DFT results

Within DFT (LDA), ordered InP0.5As0.5 (space group P3m1) is found to have a V/N of 26.1 Å3/atom.
When ZnSe (F-43m) is measured, the longitudinal speed of sound is 4.58 km/s, the transverse speed of sound is 2.46 km/s and the Debye temperature is 276 K. When ZnSe (zinc blende, F-43m) is measured, the Poisson's ratio is 0.28. wurtzite ZnSe (space group P6_3mc) was studied in MACE-MPA-0+D3(BJ) (machine-learned potential), where its elastic tensor component C44 equals 22.85 GPa, its Voigt-Reuss-Hill Poisson ratio ν_VRH equals 0.327, its longitudinal sound speed in the polycrystalline material equals 4.406 km/s, its S-wave velocity of the polycrystalline material equals 2.236 km/s and its Debye temperature from elastic wave velocities equals 262.7 K.
Measurements on HfO2 (monoclinic, P21/c) at ambient pressure find a band gap of 5.7 eV. cubic HfO2 (space group Fm-3m) (at 6 GPa) was studied in GW (G₀W₀@PBE), where its computed band gap equals 5.25 eV.
CdRbBr3 (space group P6_3mc) was studied in DFT-r2SCAN, where its V/N equals 33.9 Å3/atom.
Within PBE+D3(BJ), Ti2CS2 (space group I4/mmm) is found to have a V/N of 16.5 Å3/atom.
ordered Mg0.75Zn0.25Se (space group P3m1) was studied in DFT (LDA), where its me* equals 0.15 m₀.
Within DFT-PBEsol, alpha-Cr2O3 is found to have a me* of 1.87 m₀.
In experiments on FeNi3 (Pm-3m), the ordered moment is 3 μB (for Fe, ordered alloy, approximate value, neutron scattering). awaruite (FeNi3) was studied in rev-vdW-DF2, where its electronic density of states near the Fermi level (within about 0.2 eV) equals 0.795 states/eV per atom, its spin polarization ratio near the Fermi energy equals -61.16 % and its largest single-site spin moment (m_max) equals 2.828 μ_B.
Within DFT-PBE, Hf2Zr3O10 (space group R-3m) is found to have a cell length a of 3.606 Å, a c of 44.17 Å, a density of 7.918 g/cc, a nearest-neighbor distance averaged over all atoms of 2.200 Å, a shortest Hf–neighbor distance in the first coordination shell of 2.187 Å and a maximum first-shell Hf–neighbour separation r_max of 2.203 Å.
Within DFT-PBEsol, PbSn2Si5 (space group P-42m) (using the Sn2GeSi5 cell parameters) is found to have an incompressibility of 91 GPa.
Within PW91, PtCoFe6 (space group P4/mmm) (biaxially strained by -0.8% in the (100) plane) is found to have a magnetization M of 2.24 μ_B/atom.
ordered YTa0.5Nb0.5O4 (space group C222) was studied in HSE06@PBE, where its computed minimum direct band gap equals 4.012 eV.
rutile VO2 (space group P42/mnm) was studied in DFT-PBEsol, where its electronic density of states near the Fermi level (within about 0.2 eV) equals 0.502 states/eV per atom, its spin polarization ratio near the Fermi energy equals 86.28 % and its largest single-site spin moment (m_max) equals 1.000 μ_B.
Within PBE+D3(BJ), NbTaS2Se2 (space group P3m1) (-1.5% biaxial strain in the (0001) plane) is found to have a V/N of 19.5 Å3/atom.
ordered Mg0.5Cd0.5TiO3 (space group R3) was studied in GLLB-SC, where its computed band gap equals 5.31 eV.
Within DFT-PBE, ordered Hf0.5Ti0.5Se2 (space group I4_1/amd) is found to have a ΔHf of -0.93 eV/atom.